Computed values

Formula & Space group & Method & Cell volume per atom [A^3/atom] \\
\hline
F6LiPt & No. 148 & PET-OMat-S (machine-learned potential) & 13.3 \\